monoclinic CrTi2Te4 (space group C2/m, #12), (110) slab, 7.2 Å thin film / r2SCAN / magnetic moment: 0.86 μB/atom
LaAlGe2, (001) film, about 7 Å thick (on the ordered crystal's own axes), with Cu for the outermost Al / PBEsol (remark: doubtful) / work function: 4.01 eV
trigonal Pd4Cu3Ga2 (space group P-3m1, #164) / HISS / calculated band gap: 0.00 eV
rhombohedral ruthenium (Ru) (space group R-3m, #166), (0001) slab, 4.3 Å thin film / HSE06 (remark: doubtful: it includes the strain energy of another functional's geometry) / surface energy: 2.76 J/m2
rhombohedral La8As3P3N (space group R-3m, #166), O at the P position, sublattice concentration 1/6 / r²SCAN+D3(BJ)-ATM / density of states within about 0.4 eV of the Fermi level: 0.543 states/eV per atom
tetragonal Ir2CoNi (space group I-4m2, #119), (100) slab, 5.4 Å thin film / PBEsol / magnetic moment: 0.45 μB/atom
cubic Sc2CoGa (space group Fm-3m, #225), (110) slab, 9.0 Å thin film / PBEsol (remark: not the ground state) / mean distance to the nearest neighbour: 2.539 Å / distance between the film's outermost nuclei: 7.160 Å / shortest distance between two atoms: 2.448 Å
cubic TiIrZnGa (space group F-43m, #216), (110) slab, 10.8 Å thin film / r2SCAN / surface energy: 1.62 J/m2
rhombohedral InSnBr3 (space group R3c, #161), (11-20) slab, 8.0 Å thin film / r2SCAN (remark: doubtful: it includes the strain energy of another functional's geometry) / surface energy: 0.06 J/m2
tetragonal FeBiO4 (space group I41md, #109), neutral Bi on the Fe site, 36-atom supercell, referenced to the pure elements / PBEsol / formation energy: 1.18 eV
monoclinic CsLi2H3O3 (space group P21/m, #11), P at the O position (site 2 of 3), 4.17% P doping / HSE06 / calculated widest gap near the Fermi level: 2.094 eV / calculated gap between filled and empty levels: 1.815 eV / net spin moment of the cell: 1 μB / largest spin moment on one atom: 0.114 μB
orthorhombic HfZr3Co4 (space group Pmmm, #47) / r2SCAN / density of states within about 0.4 eV of the Fermi level: 1.104 states/eV per atom